According to r²SCAN+rVV10, the strontium calcium tin sulfide Sr2CaSnS4 (space group P2/m, #10) has a hole effective mass at 10° from the c* axis of 0.44 m₀, a hole eff. mass (b direction) of 0.76 m₀ and a hole effective mass at 10° from the a axis of 1.5 m₀.